Q: What does r2SCAN meta-GGA give for the Mg-doped Σ17(410)[001] symmetric tilt grain boundary in fcc Cu (solute replacing Cu at 2.2 Å from the GB plane, coverage of 1 atom per 0.79 nm²) (remark: this method missed its lab check)?
A: The segregation energy relative to a substitutional site in bulk Cu (negative = favorable segregation) is -0.13 eV.